Simulation summary

crystal, symmetry, case, functional, remark, result, expt.
Ru2PtNiSi4, Amm2, -, PET-OMat-S (machine-learned potential), -, frequency of the lowest Γ-point optical mode (negative values denote imaginary frequencies) 89.89 cm-1, -
Ga2SeS, -, 2D sheet, HSE06@PBE, -, calculated minimum direct energy gap 3.178 eV, -
Cs2MoI3Br3, P-3m1, -, HSE06 hybrid DFT, -, net spin moment 0.22 Bohr magnetons per atom, -
AlSb, Cmcm, -, DFT (PBEsol), -, calculated E_gap 0.00 eV, "AlSb (zincblende, F-43m): band gap 1.58 eV (300 K)"
HfCoSi, Pnma, -1% biaxial strain in the (010) plane, r2SCAN meta-GGA, -, first-shell Co bond distance (max.) 2.424 Å; strain perpendicular to the (010) plane 0.838 %, -
AlAs, I4/mmm, -, OFR2, doubtful: it includes the strain energy of another functional's geometry, formation enthalpy -0.27 eV per atom, AlAs (F-43m): formation enthalpy -27 kcal/mol
Bi2S3, Pccn, -, DFT (PBEsol), -, hole effective mass (harmonic mean over directions) 0.435 m_0, -
Au8In2Bi, P-1, under biaxial strain of -0.8% in the (100) plane, r2SCAN meta-GGA, -, first-shell Au bond distance (max.) 3.267 Å, -
KRbU2O6, Fm-3m, +3% strain applied along the [111] axis, DFT (PBEsol), -, onset of the high-absorption region (α ≥ 10/μm) 3.067 eV; reflectance at 589 nm 17.52 %; real part of the complex refractive index at 589 nm 2.439; optical extinction coefficient at a wavelength of 589 nm 0.002; real part of the complex refractive index at 193 nm 1.803; optical extinction coefficient at a wavelength of 193 nm 1.170, -
MgNi5Sn, P4/mmm, -, HSE06 hybrid DFT, -, formation enthalpy 0.01 eV per atom, -
TaNiAgAl, F-43m, -, HSE06 hybrid DFT, without LO-TO splitting, maximum zone-center phonon frequency (no LO-TO splitting) 305 cm-1, -
zeta-FeZn13, -, under biaxial strain of +2.4% in the (001) plane, HSE06 hybrid DFT, -, calculated E_gap 0.00 eV, -